Relaxed structures from a DFT study of the reaction C2H5* → C2H5(g) (desorption of a radical) at a surface Ga atom on otherwise clean GaP(110)

They can include metastable forms and reference structures, such as a clean host or a free molecule. Learned potentials proposed many of the starting structures, and made any amorphous part.

A slab (C2Ga30H17P30, net moment 1 μB), relaxed in r2SCAN+rVV10 with the first 24 atoms held:
79
Lattice="11.5332 0 0 0 10.8736 0 0 0 25" pbc="T T F"
H 1.922 3.625 6
H 5.767 3.625 6
H 9.611 3.625 6
H 1.922 9.062 6
H 5.767 9.062 6
H 9.611 9.062 6
H 0 0.534 6.114
H 3.844 0.534 6.114
H 7.689 0.534 6.114
H 0 5.97 6.114
H 3.844 5.97 6.114
H 7.689 5.97 6.114
P 0 1.359 7.282
P 3.844 1.359 7.282
P 7.689 1.359 7.282
Ga 1.922 2.718 7.282
Ga 5.767 2.718 7.282
Ga 9.611 2.718 7.282
P 0 6.796 7.282
P 3.844 6.796 7.282
P 7.689 6.796 7.282
Ga 1.922 8.155 7.282
Ga 5.767 8.155 7.282
Ga 9.611 8.155 7.282
P 1.923 4.014 9.218
P 5.765 4.005 9.228
P 9.61 4.022 9.209
Ga 0.003 5.374 9.174
Ga 3.849 5.371 9.176
Ga 7.679 5.373 9.178
P 5.765 9.447 9.218
P 9.611 9.448 9.217
P 1.926 9.451 9.214
Ga 0.002 10.81 9.178
Ga 3.846 10.815 9.179
Ga 7.688 10.805 9.164
P 0.003 1.285 11.121
P 3.844 1.283 11.119
P 7.686 1.297 11.085
Ga 1.928 2.654 11.122
Ga 9.616 2.652 11.101
P 0.005 6.717 11.116
P 3.844 6.704 11.127
P 7.683 6.704 11.132
Ga 1.927 8.086 11.112
Ga 5.761 8.077 11.115
Ga 9.606 8.072 11.111
Ga 5.755 2.657 11.154
P 9.618 4.052 13.014
P 1.933 9.476 13.025
P 5.749 9.47 13.034
P 9.609 9.468 13.03
Ga 7.675 10.804 13.02
P 1.93 4.011 13.063
P 5.767 3.958 13.103
Ga 0.023 5.394 13.098
Ga 3.869 5.367 13.114
Ga 7.647 5.368 13.124
Ga 0.002 10.82 13.094
Ga 3.847 10.872 13.122
Ga 9.725 2.321 14.535
Ga 1.924 7.73 14.539
Ga 9.614 7.714 14.539
Ga 1.934 2.253 14.592
Ga 5.764 7.72 14.551
P 7.63 1.418 14.83
Ga 5.559 2.692 15.136
P 0.005 6.589 15.148
P 3.839 6.594 15.148
P 0.008 1.11 15.177
P 3.819 1.109 15.173
P 7.693 6.598 15.156
C 5.738 3.661 16.845
H 6.584 4.349 16.77
H 4.841 4.275 16.961
H 6.809 2.093 17.916
C 5.903 2.697 18.017
H 5.06 2.005 18.092
H 5.975 3.232 18.968
